DFT results

- AlIn7Ba2 (space group P-4m2), point defect In_Al^0, 40-atom supercell, referenced to the pure elements: MS-PBEl (remark: doubtful: it includes the strain energy of another functional's geometry) ΔEf -0.39 eV